Task: estimate the SCAN+rVV10 result for InAl$_{2}$P$_{2}$N (space group Imm2).
Answer: calculated bandgap 1.30 eV

Q: What does r2SCAN+D3(BJ)-ATM give for In$_{2}$GaAl$_{2}$Sb$_{5}$ (space group I$\bar{4}$m2)?
A: The calculated bandgap is 0.68 eV.

Q: What does r2SCAN give for RhNi$_{2}$Sn (space group P4/mmm)?
A: The calculated bandgap is 0.00 eV.

Task: estimate the HSE06 result for MgRuIrSn (space group Imm2).
Answer: calculated bandgap 0.00 eV

Task: estimate the HISS result for In3P2As (space group Pmn21).
Answer: calculated bandgap 1.26 eV

Task: estimate the HISS result for Ga6N5As (space group P31m).
Answer: calculated bandgap 2.78 eV

Task: estimate the HSE06 result for Sr$_{2}$ZnTe$_{2}$F$_{2}$ (space group P$\bar{4}$m2) (+3.6% (100) biaxial strain, out-of-plane dimension fixed).
Answer: calculated bandgap 2.15 eV

Q: What does r2SCANh+SOC give for Al$_{2}$Te$_{5}$ (space group Cmc2$_{1}$) (+2% (001) biaxial strain, out-of-plane dimension fixed)?
A: The calculated bandgap is 1.61 eV.